Computed values

We ran DFT-r2SCAN on ZnScInS4(0 1 1) surface (Imma) (terminated by half a layer of In over Zn) and found that its E_CBM − ESS (lowest unoccupied surface state) is 1.42 eV and its tensile surface stress τ averaged over in-plane directions is -0.7 N/m.
We ran DFT-HSE06 on Ba3ScBi3(0 0 1) surface (P2_1/c) (terminated by Ba over Bi, from the bulk band edges) and found that its EA is 1.7 eV.
When a neutral Fe vacancy (VFe) in alpha-Fe6Ga5 (lattice site 4e, (x, y, z) = (0.25, 0.25, 0), at the Fe-rich chemical potential) is calculated with DFT-r2SCAN, the defect formation energy is 0.9 eV.
We ran DFT-r2SCAN on ZrPtZn5(1 0 0) surface (P4/mmm) (terminated by half a layer of Zn over ZrPtZn2) and found that its tensile surface stress τ averaged over in-plane directions is -0.9 N/m.
We ran DFT-r2SCAN on Sr3Ga3N5(1 0 -1) surface (P-1) (terminated by Sr over Ga, from the bulk band edges) and found that its EA is 0.8 eV.
We ran r2SCAN with HSE06 band edges on Ti on Al's site in Ba3Al4O9 (P-1) (site 2i at 0.26 0.72 0.43) (remark: further charges may be stable) and found that its unpaired electron number in the q = +1 state is 0.00 and its unpaired electron number in the q = 0 state is 1.
We ran r2SCAN+rVV10 on Nb2NiSe4S2 (C2/m) and found that its calculated Eg (monolayer) is 0.00 eV.
When a Sn-for-As substitution (SnAs) in SbAs3Se6 (P2_1/m) (2e (0.91, 0.25, 0.15), under optimal growth conditions for forming this defect) is calculated with r2SCAN+rVV10 with HSE06 band edges, the formation energy ΔEf with the Fermi level at the center of the bandgap is 0.23 eV.
When a S vacancy (VS) in RhSF (P3m1) is calculated with DD-RSH-CAM (remark: further charges may be stable), the acceptor level (0/-) above Ev is 0.53 eV, the acceptor level (0/-) below Ec is 1.85 eV, the double acceptor level (-/2-) above Ev is 2.34 eV and the double acceptor level (-/2-) below Ec is 0.04 eV.
When a Cl-for-O substitution (ClO) in corundum (aluminium oxide) is calculated with DFT-r2SCAN (remark: the host may rearrange around Cl_O(-1)), the transition level (+/-) above Ev is 7.09 eV.
When a F-for-C substitution paired with a Ti-for-Si substitution (FC–TiSi) in 4H-carborundum is calculated with DFT-HSE06, the transition level (3+/+) above Ev is 1.04 eV, the transition level (3+/+) below Ec is 2.10 eV, the donor level (+/0) above Ev is 1.95 eV, the donor level (+/0) below Ec is 1.19 eV, the acceptor level (0/-) above Ev is 2.53 eV and the acceptor level (0/-) below Ec is 0.61 eV.
We ran r2SCAN+rVV10 with HSE06 band edges on a Sb-for-Te substitution (SbTe) in chalcopyrite silver aluminium telluride (in the growth regime where the defect forms most readily) and found that its formation energy ΔEf with the Fermi level at the center of the bandgap is 0.62 eV.
We ran DFT-r2SCAN on the (101) surface of Cd3SiO5 (P4/nmm) (ending in half a plane of Cd over 2 O) and found that its occupied surface-state energy referenced to the valence band top is 0.27 eV and its tensile surface stress τ averaged over in-plane directions is 0.5 N/m.
When a N antisite on the Cl site (NCl) in Sr2(CN2)Cl2 (C2/m) is calculated with r2SCAN with HSE06 band edges (remark: further charges may be stable), the donor level (+/0) above Ev is 0.99 eV, the donor level (+/0) below Ec is 4.47 eV, the acceptor level (0/-) above Ev is 2.53 eV, the acceptor level (0/-) below Ec is 2.94 eV, the double acceptor level (-/2-) above Ev is 3.53 eV and the double acceptor level (-/2-) below Ec is 1.93 eV.
We ran DFT-r2SCAN on a dilute La solute in PrRhIn5 (P4/mmm) (remark: it replaces Pr; with a chemical potential of -2.47 eV for the replaced atom) and found that its dissolution energy from the elemental solute is -2.49 eV.
Measurements on Ni2Si (Pnma) find a work function of 4.9 eV. We ran DFT-r2SCAN on hexagonal dinickel silicide(10-10) surface (terminated by half a layer of Ni over NiSi) and found that its electron work function is 5.0 eV.
When a Ga vacancy (VGa) in AgHg2GaS4 (I-42m) (in the growth regime where the defect forms most readily) is calculated with r2SCAN with HSE06 band edges (remark: further charges may be stable), the defect formation energy of the +3 charge state for EF at the valence band edge is -0.11 eV, the defect formation energy of the +2 charge state for EF at the valence band edge is 0.58 eV, the defect formation energy of the +1 charge state for EF at the valence band edge is 1.05 eV, the defect formation energy of the 0 charge state for EF at the valence band edge is 1.95 eV, the defect formation energy of the -1 charge state for EF at the valence band edge is 2.68 eV and the defect formation energy of the -2 charge state for EF at the valence band edge is 3.82 eV.
We ran DFT-r2SCAN on YHf2Sn(1 1 0) surface (Cmcm) (terminated by Y over Sn) and found that its electron work function is 3.1 eV.
When O vacancy in H-LaBO3 (P21/m) (site 2e at 0.83 0.25 0.88) is calculated with DFT-HSE06, the transition level (2+/0) above Ev is 3.76 eV, the transition level (2+/0) below Ec is 2.49 eV, the acceptor level (0/-) above Ev is 5.39 eV, the acceptor level (0/-) below Ec is 0.86 eV, the double acceptor level (-/2-) above Ev is 5.66 eV and the double acceptor level (-/2-) below Ec is 0.59 eV.
We ran r2SCAN+rVV10 on SnSe5(4 0 -1) surface (C2/m) (terminated by Se over Se, Se and Se, from the bulk band edges) and found that its VBM depth below vacuum is 6.0 eV.
We ran DFT-r2SCAN on Ca2LaMn2O7 (Cmcm) and found that its shortest Mn–O distance is 1.86 Å, its shortest Ca–O distance is 2.24 Å and its shortest La–O distance is 2.46 Å.
We ran r2SCAN with HSE06 band edges on a Cu vacancy (VCu) in Cu2CdSnSe2S2 (Fmm2) (in the growth regime where the defect forms most readily) and found that its formation energy ΔEf with the Fermi level at the center of the bandgap is 0.49 eV.
When an As-for-Si substitution (AsSi) in C40 chromium disilicide is calculated with r2SCAN with HSE06 band edges, the E_ZPL (hole capture, initial charge 0) is 1.03 eV, the E_rel (h⁺ capture at q = 0) is 0.14 eV, the mean energy of the phonons coupled to hole capture by a centre of charge 0 is 45 meV, the lower-bound estimate of the Huang–Rhys parameter S for hole trapping in charge state 0 is 3.1, the classical barrier for nonradiative hole capture in charge state 0 is 1.39 eV and the free-to-bound emission peak (radiative hole capture, initial q = 0) is 0.89 eV.
We ran DFT-r2SCAN on Zr5CoSb3(10-10) surface (P6_3/mcm) (terminated by Sb over Zr) and found that its electron work function is 4.2 eV.